Calculated properties

compound  space group  case  method  remark  isotropic ²⁹Si hyperfine coupling a [MHz]  axial ²⁹Si hyperfine coupling b (A∥ = a + 2b) [MHz]
3C-SiC  F-43m  vacancy of Si, 3C polytype, charge +1, spin 1/2, about C2v symmetry, nucleus: Si with 4 C at 1.87 to 1.90 Å, 3.72 Å from the atom with the most spin, mean of 2 alike  DD-PBE0 on HSE06 geometries  a lower, rearranged state exists; the state is in doubt; may be spin-contaminated; the isotropic part lacks core polarization  -9.20  -1.01
diamond cubic Si  Fd-3m  interstitial C next to interstitial F, charge 0, spin 1/2, about Cs symmetry, nucleus: Si with 1 C at 1.85 Å and 3 Si at 2.34 to 2.46 Å, 1.85 Å from the atom with the most spin  DD-PBE0 on HSE06 geometries  sensitive to the k-mesh; the isotropic part lacks core polarization  25.6  -0.19